{"compound": "Ba2CaS3", "space_group": "#71", "method": "LDA", "hole mass (harmonic mean over directions) [m_e]": 0.522}
{"compound": "Sn2BO3Cl", "space_group": "#150", "method": "LAK", "hole mass (harmonic mean over directions) [m_e]": 1.132}
{"compound": "CuAgB2S4", "space_group": "I-4", "method": "r2SCAN", "hole mass (harmonic mean over directions) [m_e]": 0.846, "shear modulus (Hill average) [GPa]": 44.61, "Young's modulus (Hill average) [GPa]": 117.9, "energy of mixing from CuBS2 and AgBS2 in the I-42d structure [meV/atom]": 33.86, "Poisson's ratio (Hill average)": 0.321, "longitudinal speed of sound in a polycrystal [km/s]": 6.195}
{"compound": "CdI2-type silicon(IV) sulfide", "system": "two-dimensional (2D) nanosheet, 2-layer-thick film", "method": "r2SCAN+D3(BJ)", "remark": "doubtful: two programs disagree under rVV10", "hole mass (harmonic mean over directions) [m_e]": 0.337}
{"compound": "Ta2SnO6", "space_group": "#12", "method": "BEEF-vdW", "hole mass (harmonic mean over directions) [m_e]": 1.774}
{"compound": "In2SnMoO8", "space_group": "#65", "method": "PBEsol", "hole mass (harmonic mean over directions) [m_e]": 1.807, "shear modulus (Hill average) [GPa]": 70.67, "Young's modulus (Hill average) [GPa]": 186.9, "Poisson's ratio (Hill average)": 0.322, "longitudinal speed of sound in a polycrystal [km/s]": 6.484}
{"compound": "PbSb2O6-type calcium metaantimonate", "method": "SCAN", "hole mass (harmonic mean over directions) [m_e]": 3.253}
{"compound": "tritin tetraoxide", "space_group": "#14", "system": "two-dimensional (2D) nanosheet, thickness 1 layer", "method": "r2SCAN+D3(BJ)", "hole mass (harmonic mean over directions) [m_e]": 1.689}
{"compound": "Li2Hf3ZrN6", "space_group": "Cm", "method": "r2SCAN", "remark": "doubtful", "hole mass (harmonic mean over directions) [m_e]": 0.784}
{"compound": "AgCd2AlS4", "space_group": "#40", "method": "r2SCAN", "hole mass (harmonic mean over directions) [m_e]": 0.507}
{"compound": "InGaAl4As6", "space_group": "#8", "method": "r2SCAN", "hole mass (harmonic mean over directions) [m_e]": 0.221, "energy of mixing from InAl2As3 and GaAl2As3 in the Imm2 structure [meV/atom]": 3.656}
{"compound": "Ba6PtS5", "space_group": "#12", "method": "SCAN+rVV10", "remark": "doubtful", "hole mass (harmonic mean over directions) [m_e]": 1.234}
{"compound": "BaMgAsH", "space_group": "#156", "method": "GLLB-SC", "hole mass (harmonic mean over directions) [m_e]": 0.709}
{"compound": "TlAu3O6", "space_group": "#12", "method": "LDA", "hole mass (harmonic mean over directions) [m_e]": 1.244}
{"compound": "BaCaTe4", "space_group": "P4/nbm", "method": "r2SCAN", "hole mass (harmonic mean over directions) [m_e]": 0.365}
{"compound": "CaCuTeF", "space_group": "#129", "method": "SOGGA", "hole mass (harmonic mean over directions) [m_e]": 0.440}
{"compound": "Pt2SSe2Te", "space_group": "#4", "system": "two-dimensional (2D) nanosheet, 2-layer-thick film", "method": "rev-vdW-DF2", "hole mass (harmonic mean over directions) [m_e]": 0.974}
{"compound": "Li2ThBr6", "space_group": "P-31m", "method": "MVS", "remark": "doubtful", "hole mass (harmonic mean over directions) [m_e]": 1.398}
{"compound": "CsTlO2", "space_group": "#12", "method": "mBJ", "remark": "doubtful", "hole mass (harmonic mean over directions) [m_e]": 1.299}
{"compound": "Li2SOH2", "space_group": "#31", "method": "AK13", "remark": "doubtful", "hole mass (harmonic mean over directions) [m_e]": 1.518}
{"compound": "PbSnSSe", "space_group": "R-3m", "method": "HSE06", "remark": "doubtful: the gap is so narrow that the bands may be inverted", "hole mass (harmonic mean over directions) [m_e]": 0.077}
{"compound": "YGaSc4Al4N10", "space_group": "C2", "method": "r2SCAN", "hole mass (harmonic mean over directions) [m_e]": 0.501, "energy of mixing from YSc2Al2N5 and GaSc2Al2N5 in the C2/m structure [meV/atom]": 0.445}
{"compound": "ScInTe3", "space_group": "Cmc21", "system": "sheet, 2 layers", "method": "LDA", "hole mass (harmonic mean over directions) [m_e]": 0.212}
{"compound": "Tl2MnCl2Br4", "space_group": "I4/mmm", "method": "HSE06", "remark": "doubtful", "hole mass (harmonic mean over directions) [m_e]": 1.089}